DFT results

Within rev-vdW-DF2, an ordered monolayer of the carboxylic acid C13H26O2 (R-COOH → RCOO* + ½ H2, R = dodecyl) on bare (111)-oriented copper surface (packing density 3.64 molecules/nm², 1 per supercell) (remark: this kind of calculation missed its lab check; such changes were mostly too negative) is found to have a work function shift ΔΦ on coating of -0.95 eV.
Within rev-vdW-DF2, an ordered monolayer of the carboxylic acid C12H24O3 (R-COOH → RCOO* + H*, R = 11-hydroxyundecyl, H* on a surface anion) on bare (0001)-oriented α-Al₂O₃ substrate (packing density 5.11 molecules/nm², 1 per supercell) (remark: this kind of calculation missed its lab check; such changes were mostly too negative) is found to have a vacuum level shift ΔE_vac on coating, excluding band bending of -1.21 eV.
Within optB88-vdW on rev-vdW-DF2 geometries, an ordered monolayer of the carboxylic acid C3H6O2 (R-COOH → RCOO* + H*, R = ethyl, H* on a surface anion) on HfO₂(-111) (monoclinic, clean surface) (packing density 2.29 molecules/nm², 1 per supercell) (remark: this kind of calculation missed its lab check; such changes were mostly too negative) is found to have a vacuum level shift ΔE_vac on coating, excluding band bending of -1.42 eV.
Within BEEF-vdW on rev-vdW-DF2 geometries, an ordered monolayer of the alkyne C10H18 (R-C≡CH → RCC* + ½ H2, R = octyl) on bare (0001)-oriented cobalt surface (packing density 3.81 molecules/nm², 1 per supercell) (remark: this kind of calculation missed its lab check; such changes were mostly too negative) is found to have a work function shift ΔΦ on coating of -1.07 eV.
An ordered monolayer of the carboxylic acid C13H10O2 (R-COOH → RCOO* + H*, R = biphenyl-4-yl, H* on a surface anion) on pristine (111) face of Cu₂O (packing density 3.23 molecules/nm², 1 per supercell) was studied in r2SCAN+rVV10 on rev-vdW-DF2 geometries (remark: this kind of calculation missed its lab check; such changes were mostly too negative; a non-stoichiometric surface may be more stable; protons moved, so the layer isn't quite the equation's product; includes a rearrangement of the surface), where its vacuum level shift ΔE_vac on coating, excluding band bending equals -1.61 eV.
An ordered monolayer of the thiol C10H5F17S (R-SH → RS* + ½ H2, R = 1H,1H,2H,2H-perfluorodecyl) on pristine (100) face of TiN (packing density 3.2 molecules/nm², 2 per supercell) was studied in r2SCAN+rVV10 on rev-vdW-DF2 geometries (remark: this kind of calculation missed its lab check; such changes were mostly too negative), where its work function shift ΔΦ on coating equals 1.73 eV.
Within rev-vdW-DF2, an ordered monolayer of the silanetriol C11H24O3Si (O-H* + R-Si(OH)3 → O-Si(OH)2R* + H2O, R = undec-10-enyl) on α-quartz SiO2(0001) with 9.7 geminal silanols per nm² (3.25 molecules per nm², 2 per cell) (remark: this kind of calculation missed its lab check; such changes were mostly too negative; the silanes aren't cross-linked; includes a rearrangement of the surface) is found to have a vacuum level shift ΔE_vac on coating, excluding band bending of -0.56 eV.
An ordered monolayer of the carboxylic acid C3H6O2 (R-COOH → RCOO* + H*, R = ethyl, H* on a surface anion) on WO₃(001) (monoclinic, clean surface) (packing density 3.69 molecules/nm², 2 per supercell) was studied in r2SCAN+rVV10 on rev-vdW-DF2 geometries (remark: this kind of calculation missed its lab check; such changes were mostly too negative; protons moved, so the layer isn't quite the equation's product), where its vacuum level shift ΔE_vac on coating, excluding band bending equals -2.07 eV.
Within rev-vdW-DF2, an ordered monolayer of the alcohol C4H10O (R-OH → RO* + ½ H2, R = butyl) on bare (110)-oriented tungsten surface (packing density 4.72 molecules/nm², 1 per supercell) (remark: this kind of calculation missed its lab check; such changes were mostly too negative) is found to have a work function shift ΔΦ on coating of -2.47 eV.
An ordered monolayer of the alkene C20H40 (Si-H* + R-CH=CH2 → Si-CH2CH2R*, R = octadecyl) on (111)-oriented silicon passivated with one hydrogen atom on each topmost atom (packing density 5.21 molecules/nm², 2 per supercell) was studied in BEEF-vdW on rev-vdW-DF2 geometries (remark: this kind of calculation missed its lab check; such changes were mostly too negative), where its vacuum level shift ΔE_vac on coating, excluding band bending equals -0.93 eV.
An ordered monolayer of the phosphonic acid C8H19O3P (R-PO(OH)2 → RPO3* + H2, R = octyl) on bare (0001)-oriented ruthenium surface (packing density 3.17 molecules/nm², 1 per supercell) was studied in r2SCAN+rVV10 on rev-vdW-DF2 geometries (remark: this kind of calculation missed its lab check; such changes were mostly too negative), where its work function shift ΔΦ on coating equals -0.90 eV.
Within rev-vdW-DF2, an ordered monolayer of the thiol C18H38S (R-SH → RS* + ½ H2, R = octadecyl) on bare (110)-oriented molybdenum surface (packing density 4.77 molecules/nm², 1 per supercell) (remark: this kind of calculation missed its lab check; such changes were mostly too negative) is found to have a work function shift ΔΦ on coating of -1.94 eV.